DFT (r2SCAN) run on copper (Cu) in #225, Zn-Cl complex formed by replacing two Cu atoms with one Zn and one Cl, 108-site supercell, 4.39 Å apart, on lattice sites 4.37 Å apart, sharing 2 host neighbours finished: shortest Cl-Cu interatomic distance = 2.61 angstrom, displacement of Cl from the ideal lattice site = 0.00 angstrom